Simulation summary

PBEsol on HSE06 geometries gives a N interstitial neighboring Mn substituting for Ga (N_i–Mn_Ga) in GaN (charge -1, spin 2, about Cs symmetry, nucleus: Mn with 5 N at 1.92 to 2.12 Å, part of the defect and with the most spin) (remark: not checked against measurements) a quadrupole coupling eQVzz/h of ⁵⁵Mn of 30.6 MHz.